DFT results

When the first transition state in the aqueous cleavage of the Si-N bond of Si(CH2SiH3)(OH)2-NHSiH3 (a cluster model of SiCN) by F⁻ with NH4⁺ (3 further explicit waters, etchant at 1 mol/L, its parts already together, associative path; at this point: Si-F forms) is calculated with ωB97M-V/SMD//B3LYP-D4, the bond order (Wiberg) of the Si–N linkage to the departing fragment is 0.79, the q<sub>IAO</sub>(central Si) is 1.77 e, the net atomic charge of the leaving N from IAO population analysis is -1.18 e and the Wiberg index for the partially formed Si-F bond is 0.12.